## Co-doped Σ5 (001) twist grain boundary of fcc Cu, 1.56 solute atoms per nm²
r²SCAN results
remark: this method missed its lab check; the functionals disagree on the sign
segregation energy at the most stable site, relative to the most stable site in bulk Cu (negative = bound): -0.07 eV